With DFT (r2SCAN), we obtain for Pd2In2O7 in Fd-3m a formation energy from the elements of -1.18 eV/atom.
Calculations on Ba<sub>3</sub>O<sub>5</sub>V in P4/ncc with r2SCAN+U and HSE06 (remark: has imaginary modes) yield an electronic part of the relative permittivity (ε<sub>el</sub>) of 3.78, a real part of the refractive index of 1.94, a n<sub>max</sub> − n<sub>min</sub> of 0.027, an electronic zero-frequency reflectivity R(0) of 0.103, a high-frequency polarizability α<sub>∞</sub> of 18.2 Å³ per formula unit and a max. polar LO freq. of 816 1/cm.
With DFT-PBEsol, we obtain for CrIr<sub>2</sub>Mn in P4/mmm an electrical resistivity along the a axis at 300 K of 13 μΩ·cm and a c-axis resistivity at 300 K of 16 μΩ·cm.
With HSE06 with spin–orbit coupling, we obtain for free carriers (electrons) in LaO<sub>19</sub>Ta<sub>7</sub> in P-6c2 a thermopower at 300 K for a doping level of 1e+18 cm⁻³ of -598 μV K⁻¹, a thermopower at 300 K for a doping level of 1e+19 cm⁻³ of -401 μV K⁻¹, a thermopower at 300 K for a doping level of 1e+20 cm⁻³ of -212 μV K⁻¹ and a thermopower at 300 K for a doping level of 1e+21 cm⁻³ of -49 μV K⁻¹.
With DFT (r2SCAN), we obtain for CaP<sub>2</sub>Zn<sub>2</sub> in P-3m1 a frequency of the strongest IR mode of 272 1/cm, a highest infrared intensity among the vibrational modes of 1578 km/mol, a sum of infrared (IR) band intensities of 2612 km/mol and a max. polar LO freq. of 342 1/cm.
With DFT (r2SCAN), we obtain for ScGaMoO6 in P42nm a dimensionless Fröhlich coupling strength for electrons of 2.48, a polaron binding energy E<sub>pol</sub> (electron) of 213 meV, an electron effective mass including polaronic renormalisation of 2.5 m_e, a Fröhlich α (holes) of 2.81, a polaron binding energy E<sub>p</sub> (holes) of 244 meV and an effective mass of the hole polaron of 3.7 m_e.
Calculations on hole transport in GeO<sub>6</sub>SrW in P312 with r2SCAN with spin–orbit coupling (remark: The holes are so heavy that they may hop rather than move in bands, which the calculation assumes) yield a thermopower at 300 K for a doping level of 1e+18 cm⁻³ of 789 μV K⁻¹, a thermopower at 300 K for a doping level of 1e+19 cm⁻³ of 591 μV K⁻¹, a thermopower at 300 K for a doping level of 1e+20 cm⁻³ of 394 μV K⁻¹ and a thermopower at 300 K for a doping level of 1e+21 cm⁻³ of 206 μV K⁻¹.
Calculations on Zn2AlCr3S8 in R-3m with DFT (r2SCAN) yield a root-mean-square displacement of Zn along one axis at 0 K of 0.045 Å, a root-mean-square displacement of Al along one axis at 0 K of 0.051 Å, a root-mean-square displacement of Cr along one axis at 0 K of 0.041 Å and a root-mean-square displacement of S along one axis at 0 K of 0.047 Å.